Calculated properties

* YScC (space group C2/m, #12): r2SCAN+rVV10 layer thickness between outermost nuclei 2.80 Å, layer spacing in the crystal 5.82 Å, shortest contact between layers 3.78 Å
* C₇H₄CoO₂S (space group C2/c, #15): r2SCAN+rVV10 layer thickness between outermost nuclei 13.20 Å, layer spacing in the crystal 13.55 Å, shortest contact between layers 2.25 Å
* FeCH₃PO₃·H₂O (space group P2₁, #4): r2SCAN+rVV10 layer thickness between outermost nuclei 7.90 Å, layer strain when freed 0.0 %, layer spacing in the crystal 8.60 Å, shortest contact between layers 2.42 Å
* Ta₂NiSe₇ (space group C2/m, #12): r2SCAN+rVV10 layer thickness between outermost nuclei 5.94 Å, layer spacing in the crystal 6.63 Å, shortest contact between layers 3.32 Å